Computed values

crystal & space group & case & theory & remark & result \\
\hline
AlRuCrHf & No. 216 & point defect Mo_Cr, 1 in 8 & r2SCAN & - & substitution energy E_sub 0.9 eV \\
CrAsTe & P213 & (001) surface, 6.3 Å film & PBEsol & - & electron work function 4.6 eV \\
Pt5NiGe4 & Amm2 & (010) surface, 5.2 Å film & HSE06 & doubtful: it includes the strain energy of another functional's geometry & γ_surf 1.3 J/m^2 \\
BiIrBa₂O₆ & No. 2 & - & r2SCAN & doubtful & longitudinal wave speed c_L in a polycrystal 4.772 km/s; transverse elastic wave velocity in the polycrystal 2.174 km/s; Debye temperature derived from elastic moduli 294.0 K \\
Ga₄IrCa(001) surface & No. 51 & 13.8 Å film & HISS & - & DOS near E_F (about ±0.2 eV) 0.356 states/eV per atom \\
Hf3ZrCo4 & R-3m & neutral Hf vacancy (site 1 of 2), 32-atom cell & PBEsol+DMFT & - & largest paramagnetic-state d-shell local moment at long times 0.588 μ_B; max. d-shell μ_inst 1.528 μ_B \\
WTaTi & No. 156 & point defect Mn_Ta, 1 in 9 & PBEsol & - & DOS near E_F (about ±0.4 eV) 1.129 states/eV per atom \\
ScFeIrRh & F-43m & (110) surface, 4.4 Å film & BLYP & doubtful: it includes the strain energy of another functional's geometry & γ_surf 1.3 J/m^2 \\
NbMo3S4Se4 & P-6m2 & - & r²SCAN+D3(BJ) & - & DOS near E_F (about ±0.4 eV) 0.212 states/eV per atom \\
Al₆CuPt₃ & No. 156 & neutral point defect Cu_Al (site 5 of 6), 40-atom cell & r2SCAN & - & DOS near E_F (about ±0.4 eV) 0.191 states/eV per atom \\
beta-InSe & No. 194 & point defect Be_Se, 1 in 16 & r²SCAN+D3(BJ) & doubtful & net magnetic moment of the simulation cell (spin only) 0.222 μ_B; max. atomic spin moment m_s 0.056 μ_B \\
Zr4NbGa3 & I4/mcm & (101) surface, 11.7 Å film & r²SCAN+SOC & - & electron work function 3.7 eV \\